- C on Si's site near the interface of SiO2 on 4H-SiC(11-20), 0.6 Å into the amorphous SiO2 from interface 2, at a site bonded to 1 C + 3 O: HSE06 (remark: one site in one model; involves a charge that breaks a bond of the interface's own; this method missed its lab check; includes rebonding) Franck–Condon level for -1 → 0 above the valence band top of 4H-SiC 0.41 eV, E_rel (q: -1 → 0, after the vertical transition) 2.06 eV, mass-weighted structural difference between the equilibrium geometries in charge states 0 and -1 8.9 amu^½ Å